formula	symmetry	system	method	result
Co$_4$GaGe$_3$	Pmc2$_1$	at 1.5 GPa	DFT-PBE	longest Ga bond length in the first coordination shell 2.960 Å; relative change in volume ΔV/V$_0$ -1.024 %
In$_2$AlGaO$_6$	Cm	(001) plane strained biaxially by +1.6%	DFT-PBEsol	longest Ga bond length in the first coordination shell 1.916 Å; relative change in the (001) interplanar spacing -0.515 %
Sc$_4$Ga$_3$BN$_8$	Pm	at 3 GPa	DFT-PBE	longest Ga bond length in the first coordination shell 2.112 Å; relative change in volume ΔV/V$_0$ -2.069 %
ScGa2In3N6	C2/m	+2% uniaxial strain along [001]	DFT-r2SCAN	longest Ga bond length in the first coordination shell 2.204 Å; mean transverse strain ε$_{trans}$ -0.482 %
In$_2$Ga$_2$SeTe$_3$	Fmm2	-	DFT (LDA)	longest Ga bond length in the first coordination shell 2.638 Å
GaB7N8	Imm2	at 0.5 GPa	r2SCAN+D3(BJ)	longest Ga bond length in the first coordination shell 1.655 Å; relative change in volume ΔV/V$_0$ -1.377 %
Zn$_2$GaAl$_3$O$_8$	Cm	-1% [001] uniaxial strain	DFT-PBE	longest Ga bond length in the first coordination shell 2.075 Å; mean transverse strain ε$_{trans}$ 0.361 %
ScGaAl6N8	C2/m	+1.5% biaxial strain in the (100) plane	DFT-PBEsol	longest Ga bond length in the first coordination shell 2.120 Å; relative change in the (100) interplanar spacing -1.119 %